Q: What does DFT (PBEsol) give for Cs2CaSnO4 (space group P2/m)?
A: The hole mass (harmonic mean over directions) is 1.163 m_e.

Task: estimate the DFT (r2SCAN) result for Cs2MnCl4 (space group I4/mmm) (remark: not the ground state).
Answer: hole mass (harmonic mean over directions) 0.668 m_e, shear modulus (Hill average) 8.45 GPa, Young's modulus (Hill average) 22.34 GPa, elastic constant C11 38.50 GPa, elastic constant C12 12.23 GPa and elastic constant C13 12.22 GPa

Q: What does DFT (PBEsol) give for Al2Se3 (space group I41md)?
A: The hole mass (harmonic mean over directions) is 0.517 m_e, the shear modulus (Hill average) is 15.03 GPa, the Young's modulus (Hill average) is 37.72 GPa, the elastic constant C11 is 66.10 GPa and the elastic constant C12 is 11.89 GPa.

Q: What does optB88-vdW give for C2H6IN (space group Pbca) (remark: doubtful)?
A: The hole mass (harmonic mean over directions) is 8.440 m_e.

Q: What does GLLB-SC give for Sc2S2Se (space group Immm) (shear strain of +1.5% between the [001] and [100] directions)?
A: The hole mass (harmonic mean over directions) is 0.402 m_e.

Q: What does DFT (PBEsol) give for perovskite CsCaH3 (space group Pm-3m)?
A: The hole mass (harmonic mean over directions) is 0.785 m_e.

Task: estimate the r2SCAN+D3(BJ) result for As2S2Se (space group R-3m).
Answer: hole mass (harmonic mean over directions) 0.443 m_e

Task: estimate the DFT (PBEsol) result for ScInPbCl6 (space group P312) (with the lattice vectors of ScInPbBr6).
Answer: hole mass (harmonic mean over directions) 1.547 m_e, shear modulus (Hill average) 1.71 GPa, Young's modulus (Hill average) 4.79 GPa, elastic constant C11 18.50 GPa and elastic constant C12 17.46 GPa